Formula	Space group	System	Theory	Remark	Result
TiRhGe	P-62m	-	hybrid DFT (HSE06)	-	density of states within about 0.2 eV of the Fermi energy 0.531 states/eV per atom
trigonal ordered Ti1.5Hf0.5AlC	No. 156	-	DFT (r2SCAN)	-	enthalpy of formation -0.8 eV atom⁻¹
rhombohedral RbBiSTe	No. 160	-	PET-OMat-S+D3(BJ) (machine-learned potential)	-	elastic tensor component C44 22.22 GPa; ν_VRH 0.264; speed of sound (longitudinal, polycrystalline) 3.169 km s⁻¹; transverse sound velocity vt of the polycrystalline aggregate 1.796 km s⁻¹; Debye temperature from elastic constants 185.7 K
NbAl	Pnma	-	AM05	doubtful: it includes the strain energy of another functional's geometry	enthalpy of formation -0.2 eV atom⁻¹
rhombohedral ordered Ba2NCl0.5I0.5	No. 166	-	DFT-PBEsol	-	direction-averaged hole mass mh (harmonic mean) 1.445 m_e; polycrystalline shear modulus in the Voigt-Reuss-Hill approximation 19.08 GPa; Hill-averaged Young's modulus 49.88 GPa; elastic tensor component C11 65.77 GPa; elastic tensor component C12 29.82 GPa
orthorhombic MgZn2Se3	No. 44	-	r²SCAN+D3(BJ)-ATM	-	enthalpy of formation -1.0 eV atom⁻¹
monoclinic InGaAl4N3P3	No. 8	under uniaxial strain of +3% in the [100] direction, other dimensions fixed	DFT-PBEsol	-	ΔE vs. the undeformed cell 8.460 meV atom⁻¹; longitudinal stress in uniaxial tension (+) or compression (−) 5.620 GPa
orthorhombic CsIn2	No. 74	-	DFT-PBEsol	-	Debye temperature from elastic constants 136.4 K
ScInN	R-3m	-	SevenNet-0 (machine-learned potential)	-	lowest optical phonon frequency at Γ (imaginary shown as negative) 12.90 1/cm
Ru4CoAl5	P4/mmm	-	r²SCAN-L	-	enthalpy of formation -0.7 eV atom⁻¹
Mg5SeTe4	I-4m2	-3% biaxial strain in the (001) plane	DFT (r2SCAN)	-	lattice constant a 4.375 Å; cell parameter along the c axis 32.86 Å; calculated density 3.753 g/cm³; ⟨dNN⟩ 2.721 Å; shortest Te–neighbor distance in the first coordination shell 2.767 Å; maximum distance from Te to its first-shell neighbors 2.772 Å
monoclinic Fr2Na3ICl4	No. 8	-	PET-MAD-S 1.6 (machine-learned potential)	-	polycrystalline shear modulus in the Voigt-Reuss-Hill approximation 6.78 GPa; Hill-averaged Young's modulus 17.94 GPa; max. Γ phonon freq. (computed cell) 199.3 1/cm; energy relative to the composition-weighted average of Fr2Na3I5 and Fr2Na3Cl5 in their C2/m forms 17.70 meV atom⁻¹; ν_VRH 0.323; speed of sound (longitudinal, polycrystalline) 2.596 km s⁻¹
LuCuOTe	P4/nmm	-	SevenNet-0 (machine-learned potential)	-	incompressibility 80 GPa
Ba4N2HI	R-3m	-	r²SCANh	-	calculated minimum direct band gap 2.020 eV
cubic Nb6RuIr	No. 200	-	DFT (LDA)	-	mean atomic volume 16 Å3/atom
BaTa2F6	P-31m	-	hybrid DFT (HSE06)	-	calculated Eg 0.5 eV
cubic K4AuCl3	No. 221	-	DFT (LDA)	-	electron effective mass 0.61 m_e
monoclinic ordered Cs0.75Rb0.25O	No. 5	-	GAM	-	direction-averaged hole mass mh (harmonic mean) 4.471 m_e
monoclinic Rb2CaCd2O4	No. 12	-	DFT (LDA)	-	electron effective mass 0.39 m_e
monoclinic Sc2Te2Se	No. 9	+1.5% shear, axes [010] and [001]	optB88-vdW	-	calculated Eg 0.5 eV
monoclinic Ag2CdGeSe3Te	No. 8	(010) in-plane biaxial strain of +0.8%	vdW-DF2	-	mean atomic volume 32 Å3/atom
triclinic ordered AgTe0.25S1.75	No. 1	(001) biaxial strain, ε∥ = +3.6%, ε⊥ = 0	hybrid DFT (HSE06)	-	calculated minimum direct band gap 2.469 eV
monoclinic CuPtAg4	No. 12	-	HISS	-	mean atomic volume 16 Å3/atom
orthorhombic TiNiAl4	No. 38	-	SevenNet-l3i5 (machine-learned potential)	without LO-TO splitting	ω_max(Γ) 370 1/cm